DFT results

formula & symmetry & system & theory & remark & result \\
\hline
Y7Ir2Te2 & Imm2, no. 44 & - & MACE-MPA-0 (machine-learned potential) & - & G_VRH 31.44 GPa; Young's modulus E in the Hill approximation 81.74 GPa; maximum phonon frequency at Γ (simulation cell) 175.0 1/cm; Poisson's ratio (Voigt–Reuss–Hill average) 0.300; vL (polycrystal) 3.950 km s⁻¹; S-wave velocity of the polycrystalline material 2.111 km s⁻¹ \\
Pt8PdCu2 & C2/m & (100) surface, 13.4 Å film & r²SCAN & - & surface formation energy 2.0 J/m2 \\
LaYAgAl & F-43m, no. 216 & neutral lanthanum monovacancy, 32-atom cell & optB88-vdW & - & average DOS within approximately ±0.4 eV of the Fermi level 0.926 states/eV per atom \\
Pt5S4Se3Te3 & P3m1, no. 156 & neutral tellurium monovacancy (site 2 of 3), 45-atom cell & r²SCAN+D3(BJ)-ATM & doubtful: the average over energy may be far from the value at the Fermi level itself, and can even change the other way & average DOS within approximately ±0.4 eV of the Fermi level 0.261 states/eV per atom \\
Ni5GeSi & P4/mmm, no. 123 & bismuth at the germanium position, 1 in 4 & HSE06 & - & average DOS within approximately ±0.4 eV of the Fermi level 0.199 states/eV per atom \\
MgTi3C & Pm-3m & - & OFR2 & - & average DOS within approximately ±0.4 eV of the Fermi level 0.622 states/eV per atom \\
Ca2AgCu4As3 & P-4m2, no. 115 & neutral arsenic monovacancy (4-fold site), 30-atom cell & r²SCAN & - & average DOS within approximately ±0.4 eV of the Fermi level 0.296 states/eV per atom \\
Hf2Zr2NbS10 & P3m1, no. 156 & selenium at the sulfur position (site 4 of 10), 1 in 30 & r²SCAN & - & average DOS within approximately ±0.4 eV of the Fermi level 0.201 states/eV per atom \\
AgGaPtO4 & Imma, no. 74 & cadmium at the silver position, 1 in 4 & r²SCAN & - & unit cell dimension a 6.005 Å; unit cell dimension b 6.512 Å; cell length c 8.674 Å; average distance from the dopant site to its 4 nearest neighbors 2.185 Å; atomic volume change ΔΩ/Ω0 0.214 % \\
BaMg2AgGa & I4mm, no. 107 & - & BEEF-vdW & - & average DOS within approximately ±0.4 eV of the Fermi level 0.652 states/eV per atom \\
CaBiTe2Br & C2/m, no. 12 & - & r²SCAN+D3(BJ) & doubtful: it includes the strain energy of another functional's geometry & ΔEf -1.2 eV per atom \\
Sn2TiO4 & P4_2/mbc, no. 135 & phosphorus at the tin position, 1 in 8 & r²SCAN & - & substitutional energy 0.4 eV \\